| formula | space group | system | functional | remark | change in relaxed work of separation per Mn atom (bulk-to-surface segregation energy, negative if embrittling) [eV] | relative shift of the relaxed separation work from the pure-crystal value [%] |
|---|---|---|---|---|---|---|
| Cu | Fm-3m, cubic | (111) cleavage through a layer of substitutional Mn on Cu sites, Γ_Mn = 9.04 nm⁻² (1 per 2 primitive 2D cells), cell charge q = 0, cleaved between atomic planes spaced by 2.06 Å | RPBE on rescaled r2SCAN geometries | the same calculation in r2SCAN missed its lab check | 0.10 | 6.4 |